Formula & Case & Functional & Remark & Result \\
\hline
Si$_2$H$_6$ on the (0001) surface of θ-TaN with a full NH layer in the positions of the next N & molecular adsorption, coverage 1.12 nm⁻² & r2SCAN+rVV10 & an idealized termination & shortest non-bonded adsorbate Si to surface H distance 2.89 Å; largest Si-Si bond length change upon adsorption 0.015 Å; largest adsorption-induced change in Si-H bond length 0.002 Å \\
gas-phase Nb(CH$_3$O)$_5$ + Si$_2$H$_6$ ligand-exchange product complex before dissociation into NbH(CH$_3$O)$_4$ and CH$_3$OSiH$_2$SiH$_3$ & 2S+1 = 1 & ωB97X-D3(BJ) & - & Si–O separation for the bond created by the reaction 1.73 Å; MBO of the Si–O bond that forms in the reaction 0.79 \\
gaseous Te(iPr)Cl & name: chloro(isopropyl)tellurium & ωB97X-D3(BJ) & - & central atom–ligand distance d(Te–C) 2.136 Å; Te–Cl distance 2.331 Å; θ(C–Te–Cl) 96 deg \\
reaction Ru(acac)3(g) + 8 O3(g) → Ru(s) + 15 CO2(g) + 21/2 H2(g) & acac: acetylacetonate & rev-vdW-DF2 & this method missed its lab check, putting depositions too far uphill & ZPE-uncorrected reaction energy (electronic energies only) -56.02 eV; free energy change of the reaction at 200 °C, 1 bar of each gas -67.76 eV; free energy change of the reaction at 300 °C, 1 bar of each gas -69.84 eV; free energy change of the reaction at 400 °C, 1 bar of each gas -71.93 eV \\
amorphous In-Ga-Zn oxide (In:Ga:Zn = 1:3:6) & Ga atom (bonded to 4 O; 2.86 Å from the defect) at an O vacancy (charge +2; the missing O was bonded to 1 In, 2 Ga and 1 Zn; nearest metals Zn at 2.3 Å, In at 2.6 Å, Ga at 2.8 Å, Ga at 2.9 Å and Ga at 3.1 Å) & HSE06 on r2SCAN geometries & such values missed their lab check; a learned potential made the glass & quadrupole interaction constant C_Q of the ⁷¹Ga nucleus -20.9 MHz \\
rutile TiO2 & (101) film strained 25% of the way to the lattice of MoO2, space group P21/c, the ideal rutile cell's axes, single domain at 0 K and fixed strain & DFT (LDA) & the same calculation in r2SCAN+rVV10 missed its lab check; undoped rutile TiO2 comes out much too soft & smallest principal static dielectric constant ε$_s$,min 240; middle eigenvalue of the static dielectric tensor 342; maximum static dielectric eigenvalue ε$_{max}$ 650 \\
alpha-aluminum oxide & Vac$_{Al}$-F$_{O}$ associate, q = 0, S = 1, approximate C1 symmetry & hybrid DFT (HSE06) & - & summed spin population Σρ(Al) -0.03 electrons; summed spin population Σρ(F) 0.00 electrons; summed spin population Σρ(O) 2.02 electrons \\
the gas-phase dissociation SiH3(OMe)⁺ → SiH3 + OCH3⁺ (rearranged) & - & ωB97M-V//ωB97X-D3(BJ) & not checked against measurements & dissociation energy at 0 K 1.77 eV \\
the reaction cyclo[CH(SiH2)CHCHCHCH]* → (Cp)* + SiH2* on Si-terminated ZrSi2(021) (axes c < a < b) & - & harmonic transition-state theory on rev-vdW-DF2 & this method missed its lab check on barriers & log10 of the forward rate constant in s⁻¹ at 200 °C 5.9; log10 of the forward rate constant in s⁻¹ at 300 °C 7.2; log10 of the forward rate constant in s⁻¹ at 400 °C 8.2; common logarithm of the rate constant of the back reaction in s⁻¹ per site, at 300 °C and unit coverages 4.4 \\
p(2×1)-O/Mo(110) (0.5 ML, threefold hollow) & surface Mo atom (bonded to O and 10 Mo, and to 2 O of the adsorbate; 1.1 Å below the adsorbate-free surface's top heavy atom; Mo-O 2.23 Å, Mo-Mo 2.60 to 3.22 Å, Mo-adsorbate O 2.13 to 2.23 Å) beside reacted hexafluoroacetylacetone (enol) (split into C5HF6O2 (on Mo) and H (on O)), θ = 0.89 nm⁻² & PBEsol ΔSCF on r2SCAN+rVV10 geometries & its lab check passed, but had no case like this; other products may be lower & Mo 3d5/2 binding energy (referenced to the Fermi level, calibrated to one measured line) 228.26 eV; ΔBE(Mo 3d5/2) vs. the substrate peak 0.37 eV \\
aqueous cleavage of the Si-N bond of Si(SiH3)(NH2)2-NHSiH3 (a cluster model of silicon-rich nitride) by HF2⁻ & with 3 extra explicit water molecules and 1 M etchant, via an associative route other than the lowest route identified & LC-ωPBE-D3(BJ)/SMD//B3LYP-D4 & this method missed its lab check; ωB97M-V's Si-N barriers are far below those from measured etch rates & activation free energy at 25 °C (largest rise from the reactants or any earlier minimum) 79.0 kJ/mol \\
isolated neutral V–Ge atom pair & different orbitals for different spins, lowest state found & scalar-relativistic MP2 & less sure, as one determinant describes the pair poorly; unlike r2SCAN's & net number of unpaired electrons at 1.2 Å 1; net number of unpaired electrons at 1.3 Å 1; net number of unpaired electrons at 2.2 Å 1 \\
a-Al$_3$O$_3$N & reaction Al-N + H2O → Al-OH + H-N of one molecule with one Al-N bond, local environment of one typical 1.82 Å bond: 2 O and 2 N around the attacked Al, 4 Al around the leaving N, whose remaining bonds make 106°, 115° and 127° with that bond & transition-state theory on r2SCAN+rVV10 & not checked against measurements; a learned potential made the glass; other bonds change too; may be several orders of magnitude too high; the search is unsure in glasses with a metal; the attacked bond doesn't fully break; no tunnelling or back reaction & log₁₀ k$_{eff}$ (effective rate per bond in s⁻¹, equilibrium with 1 bar gas, 25 °C) -25.7 \\
N in place of one Rh atom 0.8 Å below the Si-terminated MnP-type RhSi(011) surface & axes b < a < c, N relaxes off the site & rev-vdW-DF2 & - & height of the nitrogen atom over the uppermost atoms of the pristine surface 0.69 Å; N off-centering distance 1.78 Å; N–Si NN distance 1.70 Å; partial charge on N from Bader analysis -1.83 e; Δr$_{max}$ (host atoms) 0.78 Å \\
Al$_{0.25}$Ga$_{0.75}$N/GaN(0001) with the Al$_{0.25}$Ga$_{0.75}$N coherently strained to the substrate & Al atom (bonded to 4 N at 1.86 to 1.91 Å; 3.8 Å from the defect's centre; 1.6 Å into the Al0.25Ga0.75N from the interface at the Ga face (0001) of GaN) at interstitial H (charge -1; 2.3 Å into the Al0.25Ga0.75N from the interface at the Ga face (0001) of GaN) in a stack & HSE06 ΔSCF & atoms' shifts narrowly missed their lab check; one small model of the interface; the alloy is an ordered stand-in; the frozen core made Al's shifts 12% off in test molecules & defect-induced shift in the Al 2p binding energy of the same atom -0.53 eV \\
gaseous ReOBr & name: bromooxorhenium & ωB97M-V//ωB97X-D3(BJ) & - & Re 6s character of the excess-electron orbital in the relaxed anion 60 %; Re 5d character of the excess-electron orbital in the relaxed anion 32 %; O 2p character of the excess-electron orbital in the relaxed anion 6 %; excess-electron orbital RMS radius (optimised anion) 1.8 Å \\
[WO(O$_2$)(OH)$_2$(H$_2$O)$_2$](aq) + H$_2$O$_2$ ⇌ [WO(O$_2$)$_2$(H$_2$O)$_2$](aq) + 2 H$_2$O & ligand, in any protonation state: peroxide & LC-ωPBE-D3(BJ)/SMD//B3LYP-D4 with no outer waters & not checked against measurements, and ωB97M-V/SMD's mean absolute error on binding constants is 8.1 log units & log K at 25 °C 2.4 \\
clean Si(100)-p(2×2) surface with asymmetric dimers & Si atom (bonded to F and 3 C) of intact adsorbed SiMe3F, θ = 0.85 nm⁻² & HSE06 ΔSCF on r2SCAN+rVV10 geometries & its lab check passed, but had no case like this; at best metastable, as a reacted form is lower; less sure, as electrons probably drifted into a level that the hole pulls down & Si 2p3/2 XPS peak position on a binding-energy scale zeroed at the adsorbate-free surface's vacuum level and calibrated with one measured line 107.37 eV; ΔBE(Si 2p3/2) vs. the substrate peak 3.08 eV \\
gas-phase reaction ZrCl3(OMe) → ZrCl2(OMe) + Cl & - & PBE0-D3(BJ) & - & d$_{reactant}$(Zr-Cl), leaving ligand 2.343 Å; total WMBO to the leaving ligand 0.98; relaxed force constant of the dissociating bond 230 N/m; Bader fragment charge of the leaving ligand before dissociation -0.63 e; vertical electronic dissociation energy (unrelaxed fragments) 514 kJ/mol \\
gas-phase reaction Al(C2H5)Br2 → AlBr2 + C2H5 & - & a collision-limit estimate on ωB97M-V//PBE0-D3(BJ) with Lindemann falloff & not checked against measurements & common logarithm of an upper bound to k in s⁻¹ at 300 °C, N$_2$ bath gas at 100 Pa -10.4 \\
S substituting for Co at the coincidence interface of B20 CoSi(001) with Ta-terminated WC-type TaN(0001) & interfacial solute density of one atom per 1.54 nm², 8:21 surface cells in coincidence at 0°, TaN side strained by -0.5% and -1.5% & RPBE & the same calculation in r2SCAN missed its lab check; an idealized interface, with no sites tried inside the TaN; the interface was relaxed in a higher electronic state; a lower, rearranged form on a fracture surface isn't counted; the host has moments that may be an artifact; the conductor would break within itself first & Rice-Wang embrittlement energy per solute atom, signed negative for embrittlers and positive for cohesion enhancers, solute ending up on the TaN fracture surface -4.50 eV \\
isolated neutral Cl–Lu atom pair & different orbitals for different spins, lowest state found & scalar-relativistic r2SCAN & - & expectation value of the S² operator with the atoms 0.3 Å apart 0.00; expectation value of the S² operator with the atoms 0.35 Å apart 0.00; expectation value of the S² operator with the atoms 0.4 Å apart 0.00; expectation value of the S² operator with the atoms 0.45 Å apart 2.00; expectation value of the S² operator with the atoms 0.5 Å apart 0.00; expectation value of the S² operator with the atoms 0.6 Å apart 0.00 \\
Cu2O(100) with 5.6 bridging OH per nm² (a model of copper's native oxide) & reaction HfCl4 → HfCl3* + Cl* at a full inhibitor layer of ethanol (bound by EtOH + OH* → C2H5O* + H2O; 5.6 per nm²), less one molecule per cell,, 1.43 nm² cell & r2SCAN+rVV10 & not checked against measurements; a higher saddle may lie on the way & E$_{TS}$ relative to the separated reactants -0.91 eV; activation energy from the adsorbed state 0.10 eV; transition-state energy difference between the inhibited and uninhibited surfaces (inhibited − uninhibited, each at its best site) 0.32 eV \\
lone rhodium adatom on suspended monolayer 1H-TaS$_2$ with a tantalum monovacancy & at the global energy minimum & rev-vdW-DF2 & - & out-of-plane distance from the center plane of the sheet 0.00 Å; net atomic charge of Rh from Bader analysis 0.33 e; Hirshfeld magnetic moment of Rh 0.00 μ_B; N↑ − N↓ 0 μ_B; r$_{min}$(Rh–S) 2.43 Å; r$_{min}$(Rh–Ta) 3.31 Å \\